Simulation summary

We ran LAK on NaLiB2O4 in C2, No. 5 (remark: doubtful: it includes the strain energy of another functional's geometry) and found that its energy relative to the I-4 order with 100% unlike pairs is -1.075 meV/atom.